{"compound": "amorphous InGaZnO₄ generated with a cooling rate of 270 K/ps", "system": "O atom (bonded to 3 In; to 3 In and 1 Zn without the defect; 3.18 Å from the defect) at interstitial H (charge -1; as a hydroxyl; nearest metals Ga at 2.5 Å, In at 2.7 Å, Zn at 3.0 Å, In at 3.4 Å and In at 3.5 Å)", "method": "r2SCAN", "remark": "such values missed their lab check; a learned potential made the glass; it may ionize in a larger cell; metals trap two of the electrons, and in HSE06 such forms are almost never as stable as charge +1", "¹⁷O quadrupolar coupling constant C_Q [MHz]": 3.41, "quadrupole asymmetry parameter η": 0.42}